Computed values

HISS run on ordered Sn0.5Ge0.25Si0.25 (C2/m) finished: mean electron effective mass = 0.11 m_e
hybrid DFT (HSE06) run on Zr2TiAg (P4/mmm), on the lattice of Zr2TiCu (remark: without LO-TO splitting) finished: highest zone-center phonon frequency = 284 cm-1
B1WC run on MgBa2F6 (I4/mmm), under biaxial strain of -0.75% in the (001) plane finished: theoretical smallest direct gap = 8.591 eV
DFT (r2SCAN) run on CoAgCuBr4 (I-4), uniaxially strained by -1.5% along [110] finished: net magnetic moment = 0.43 μB/atom
DFT (PBEsol) run on In3AuBa (I4mm), biaxially strained by +2% in the (110) plane, cell otherwise fixed finished: density of states within about 0.2 eV of the Fermi level = 0.412 states/eV per atom, energy relative to the unstrained cell = 7.837 meV/atom, mean in-plane stress, positive in tension = 2.200 GPa
r²SCAN+D3(BJ) run on ZrSrSi2O7 (Cmcm) finished: hole mass (harmonic mean over directions) = 3.681 m_e
MACE-MPA-0 (machine-learned potential) run on ZnPt2Sc (I4/mmm) (remark: without LO-TO splitting) finished: highest zone-center phonon frequency = 247 cm-1
optPBE-vdW run on Sn4AgAu (P2/m) finished: density of states within about 0.2 eV of the Fermi level = 0.451 states/eV per atom
WC run on AlAgCo2 (P3m1) finished: density of states within about 0.2 eV of the Fermi level = 0.810 states/eV per atom, mean Fermi velocity = 2.927 10⁵ m/s, spin polarisation near the Fermi level = -48.96 %, largest spin moment on one atom = 1.839 μB
DFT-LDA run on AlZnCuBa (R3m) finished: theoretical band gap = 0.00 eV
DFT (PBEsol) run on Zn4As2IBr (I-4) finished: volume = 25.5 Å³/atom
DFT (r2SCAN) run on Cs3Rb2LiSb2 (R-3m) finished: hole mass (harmonic mean over directions) = 1.455 m_e
DFT-LDA run on Ca6SeS5 (P-62m) finished: formation energy = -2.38 eV/atom
SevenNet-0+D3(BJ) (machine-learned potential) run on RbKAsOF5 (Imm2) finished: shear modulus (Hill average) = 8.19 GPa, Young's modulus (Hill average) = 21.53 GPa, highest zone-centre vibration of the computed cell = 841.2 cm⁻¹, Poisson's ratio (Hill average) = 0.315, longitudinal speed of sound in a polycrystal = 2.964 km/s, transverse speed of sound in a polycrystal = 1.540 km/s
hybrid DFT (HSE06) run on AlInAsSb (Pmm2) finished: theoretical smallest direct gap = 0.808 eV
DFT (r2SCAN) run on Fe2CuAgO4 (P-6m2) (remark: doubtful: it relaxed to a cell whose proportions differ from the given one's by over 8%) finished: net magnetic moment = 1.25 μB/atom